DFT results

rutile GeO2 (space group P42/mnm), substitutional Hg on the Ge site, spin state with total moment 2 μB for defect charge 0 and 1 μB for defect charge -1 | DD-r2SCAN (remark: such values missed their lab check) | relaxation energy (charge 0, from the geometry of charge -1) 0.85 eV | Huang Rhys factor (charge 0, from the geometry of charge -1) 12 | effective phonon energy (charge 0, along the 0/-1 configuration coordinate) 63 meV | relaxation energy (charge -1, from the geometry of charge 0) 0.91 eV | Huang Rhys factor (charge -1, from the geometry of charge 0) 12 | effective phonon energy (charge -1, along the 0/-1 configuration coordinate) 67 meV